First-principles data

r2SCAN predicts that TiO2(B) in C2/m (-3% uniaxial strain along [010], other dimensions held) has an energy relative to the unstrained structure of 12.74 meV per atom and a uniaxial tensile stress (negative in compression) of -11.14 GPa.

SCAN gives LiTlSnSb2 in P-4m2 a density of states within about 0.2 eV of the Fermi energy of 0.291 states/eV per atom.

PBE predicts that monoclinic Ni3Se4 (+4.5% biaxial strain in the (010) plane, other dimensions held) has a density of states within about 0.2 eV of the Fermi energy of 0.673 states/eV per atom, an energy relative to the unstrained structure of 33.98 meV per atom and a half-trace of the in-plane stress tensor (compression negative) of 6.333 GPa.

PBEsol gives GeSi3 in R3m (+2.4% biaxial strain in the (0001) plane) a softest optical mode frequency at q = 0 (negative if unstable) of 89.34 cm-1.

vdW-DF-cx predicts that Au2BiScO4 in P-3m1 (remark: doubtful: it includes the strain energy of another functional's geometry) has a ΔE_f of -1.52 eV per atom.

PBEsol+D3 gives SnBiBr in P3m1 an avg. Fermi velocity v_F of 3.587 10⁵ m/s.

EAM (force field) gives Fe2CoPt in Pmm2 (remark: doubtful: it relaxed to a cell whose proportions differ from the given one's by over 8%) a polycrystalline shear modulus in the Voigt-Reuss-Hill approximation of 78.27 GPa, a VRH Young's modulus of 210.8 GPa, a Hill-averaged Poisson ratio of 0.347, a longitudinal wave speed c_L in a polycrystal of 5.063 km s⁻¹, a S-wave velocity of the polycrystalline material of 2.452 km s⁻¹ and an elastic Debye temperature θ_D of 361.8 K.

PBEsol predicts that Zn3TeO6 in R3 has a CBM effective mass of 0.22 mₑ.

PBEsol gives AgIn in P4/mmm (-1% biaxial strain in the (100) plane) a softest optical mode frequency at q = 0 (negative if unstable) of 78.58 cm-1.

PBEsol gives Ti2MnSn in Fm-3m (remark: doubtful) a density of states within about 0.2 eV of the Fermi energy of 1.338 states/eV per atom and an avg. Fermi velocity v_F of 1.614 10⁵ m/s.

PET-MAD-S 1.6 (machine-learned potential) predicts that La2Ag4LiMg in P4/mmm (remark: without LO-TO splitting) has a highest optical phonon frequency at Γ of 223 cm-1.

LDA predicts that Co3Ag in I4/mmm (no spin) has a density of states within about 0.4 eV of the Fermi energy of 2.480 states/eV per atom.